Simulation summary

According to DFT-r2SCAN, the 119Sn nuclear gamma resonance (NGR) spectrum of KSn2(PO4)3 (R-3c, rhombohedral) has an isomeric shift of Sn referred to CaSnO3 or SnO2 of -0.37 mm/s, a tin quadrupole splitting Δ of 0.09 mm/s, an EFG V_zz (Sn) of -1.05 ×10²¹ V/m² and a η_Q(Sn) of 0.00.
According to DFT-r2SCAN, the 119Sn nuclear gamma resonance (NGR) spectrum of Sc3Co2RuSn3 (P-62m, hexagonal) has an isomeric shift of Sn referred to CaSnO3 or SnO2 of 1.63 mm/s, a tin quadrupole splitting Δ of -1.32 mm/s and an EFG V_zz (Sn) of 15.9 ×10²¹ V/m².
At the DFT-r2SCAN level, the 119Sn nuclear gamma resonance (NGR) spectrum of Cu2PtSn (Pmmn, orthorhombic) shows an isomeric shift of Sn referred to CaSnO3 or SnO2 of 1.47 mm/s, a tin quadrupole splitting Δ of -0.40 mm/s, an EFG V_zz (Sn) of 4.62 ×10²¹ V/m² and a η_Q(Sn) of 0.52.
At the DFT-r2SCAN level, the 119Sn nuclear gamma resonance (NGR) spectrum of La2AgSn (P2_1/m, monoclinic) shows an isomeric shift of Sn referred to CaSnO3 or SnO2 of 1.88 mm/s, a tin quadrupole splitting Δ of -0.26 mm/s, an EFG V_zz (Sn) of 3.12 ×10²¹ V/m² and a η_Q(Sn) of 0.15.
According to DFT-r2SCAN, the 119Sn Mössbauer spectrum of Y2RhSnSi (C2/m) has an isomeric shift of Sn referred to CaSnO3 or SnO2 of 1.83 mm/s, a tin quadrupole splitting Δ of -1.20 mm/s, an EFG V_zz (Sn) of 14.1 ×10²¹ V/m² and a η_Q(Sn) of 0.43.
At the DFT-r2SCAN level, the 119Sn nuclear gamma resonance (NGR) spectrum of BaAuZn2Sn (I4mm, tetragonal) shows an isomeric shift of Sn referred to CaSnO3 or SnO2 of 2.02 mm/s, a tin quadrupole splitting Δ of -0.91 mm/s, an EFG V_zz (Sn) of 11.0 ×10²¹ V/m² and a η_Q(Sn) of 0.00.
At the r2SCAN+rVV10 level, the 119Sn nuclear gamma resonance (NGR) spectrum of Y2Ag3SnTe6 (C2/m, monoclinic) shows an isomeric shift of Sn referred to CaSnO3 or SnO2 of 2.93 mm/s, a tin quadrupole splitting Δ of -0.41 mm/s, an EFG V_zz (Sn) of 4.92 ×10²¹ V/m² and a η_Q(Sn) of 0.23.
According to DFT-r2SCAN, the 119Sn Mössbauer spectrum of AgIn3Sn2 (Cmmm) has an isomeric shift of Sn referred to CaSnO3 or SnO2 of 2.72 mm/s, a tin quadrupole splitting Δ of 0.45 mm/s, an EFG V_zz (Sn) of -5.43 ×10²¹ V/m² and a η_Q(Sn) of 0.08.
At the r2SCAN+rVV10 level, the 119Sn nuclear gamma resonance (NGR) spectrum of Ac2SnO2 (I4/mmm, tetragonal) shows an isomeric shift of Sn referred to CaSnO3 or SnO2 of 2.31 mm/s, a tin quadrupole splitting Δ of 3.77 mm/s, an EFG V_zz (Sn) of -45.4 ×10²¹ V/m² and a η_Q(Sn) of 0.00.
According to DFT-r2SCAN, the 119Sn nuclear gamma resonance (NGR) spectrum of Hf2Co2Sn (P4/mbm, tetragonal) has an isomeric shift of Sn referred to CaSnO3 or SnO2 of 1.46 mm/s, a tin quadrupole splitting Δ of -0.89 mm/s, an EFG V_zz (Sn) of 10.8 ×10²¹ V/m² and a η_Q(Sn) of 0.00.
At the DFT-r2SCAN level, the 119Sn Mössbauer spectrum of V2MoSn (P4/mmm) shows an isomeric shift of Sn referred to CaSnO3 or SnO2 of 1.52 mm/s, a tin quadrupole splitting Δ of 0.85 mm/s, an EFG V_zz (Sn) of -10.2 ×10²¹ V/m² and a η_Q(Sn) of 0.00.
According to r2SCAN+rVV10, the 119Sn Mössbauer spectrum of Ba3SnP4 (Pnma) has an isomeric shift of Sn referred to CaSnO3 or SnO2 of 1.71 mm/s, a tin quadrupole splitting Δ of -0.96 mm/s, an EFG V_zz (Sn) of 10.6 ×10²¹ V/m² and a η_Q(Sn) of 0.79.
According to r2SCAN+rVV10, the 119Sn nuclear gamma resonance (NGR) spectrum of Na2SnSiS4 (Pmn2_1, orthorhombic) has an isomeric shift of Sn referred to CaSnO3 or SnO2 of 3.30 mm/s, a tin quadrupole splitting Δ of 1.87 mm/s, an EFG V_zz (Sn) of -21.9 ×10²¹ V/m² and a η_Q(Sn) of 0.41.
According to DFT-r2SCAN, the 119Sn nuclear gamma resonance (NGR) spectrum of Ti5NbSn3 (P6_3/mcm, hexagonal) has an isomeric shift of Sn referred to CaSnO3 or SnO2 of 1.59 mm/s.
At the DFT-r2SCAN level, the 119Sn nuclear gamma resonance (NGR) spectrum of BaCa2Zn2Sn2 (R-3m, rhombohedral) shows an isomeric shift of Sn referred to CaSnO3 or SnO2 of 1.92 mm/s, a tin quadrupole splitting Δ of 1.02 mm/s, an EFG V_zz (Sn) of -12.3 ×10²¹ V/m² and a η_Q(Sn) of 0.00.
At the DFT-r2SCAN level, the 119Sn nuclear gamma resonance (NGR) spectrum of Pd9Au2Sn (P4/mmm, tetragonal) shows an isomeric shift of Sn referred to CaSnO3 or SnO2 of 1.48 mm/s, a tin quadrupole splitting Δ of 0.26 mm/s, an EFG V_zz (Sn) of -3.18 ×10²¹ V/m² and a η_Q(Sn) of 0.00.
At the DFT-r2SCAN level, the 119Sn nuclear gamma resonance (NGR) spectrum of tin(IV) oxide (SnO2) (I4/m, tetragonal) shows an isomeric shift of Sn referred to CaSnO3 or SnO2 of 0.15 mm/s, a tin quadrupole splitting Δ of -0.66 mm/s, an EFG V_zz (Sn) of 7.74 ×10²¹ V/m² and a η_Q(Sn) of 0.42.
At the DFT-r2SCAN level, the 119Sn Mössbauer spectrum of Ti3SnH2 (Ama2) shows an isomeric shift of Sn referred to CaSnO3 or SnO2 of 1.52 mm/s, a tin quadrupole splitting Δ of -0.14 mm/s, an EFG V_zz (Sn) of 1.58 ×10²¹ V/m² and a η_Q(Sn) of 0.43.
At the DFT-r2SCAN level, the 119Sn nuclear gamma resonance (NGR) spectrum of La3IrPt2Sn3 (P-62m, hexagonal) shows an isomeric shift of Sn referred to CaSnO3 or SnO2 of 1.76 mm/s, a tin quadrupole splitting Δ of 0.82 mm/s, an EFG V_zz (Sn) of -9.30 ×10²¹ V/m² and a η_Q(Sn) of 0.63.
At the DFT-r2SCAN level, the 119Sn Mössbauer spectrum of Ba4PdSn (C2/c) shows an isomeric shift of Sn referred to CaSnO3 or SnO2 of 1.97 mm/s, a tin quadrupole splitting Δ of -0.67 mm/s, an EFG V_zz (Sn) of 7.77 ×10²¹ V/m² and a η_Q(Sn) of 0.45.
According to DFT-r2SCAN, the 119Sn nuclear gamma resonance (NGR) spectrum of Y2Pt4SnGe3 (P-4m2, tetragonal) has an isomeric shift of Sn referred to CaSnO3 or SnO2 of 1.64 mm/s, a tin quadrupole splitting Δ of 0.91 mm/s, an EFG V_zz (Sn) of -11.0 ×10²¹ V/m² and a η_Q(Sn) of 0.00.
According to DFT-r2SCAN, the 119Sn nuclear gamma resonance (NGR) spectrum of Heusler Rh2MnSn (Fm-3m, cubic) has an isomeric shift of Sn referred to CaSnO3 or SnO2 of 1.25 mm/s and a tin quadrupole splitting Δ of 0.00 mm/s.
At the r2SCAN+rVV10 level, the 119Sn Mössbauer spectrum of RbSnGeTe3 (Cmcm) shows an isomeric shift of Sn referred to CaSnO3 or SnO2 of 3.64 mm/s, a tin quadrupole splitting Δ of 0.39 mm/s, an EFG V_zz (Sn) of -4.70 ×10²¹ V/m² and a η_Q(Sn) of 0.20.
At the r2SCAN+rVV10 level, the 119Sn nuclear gamma resonance (NGR) spectrum of Cd2SnS4 (I-4, tetragonal) shows an isomeric shift of Sn referred to CaSnO3 or SnO2 of 1.32 mm/s, a tin quadrupole splitting Δ of 0.10 mm/s, an EFG V_zz (Sn) of -1.21 ×10²¹ V/m² and a η_Q(Sn) of 0.00.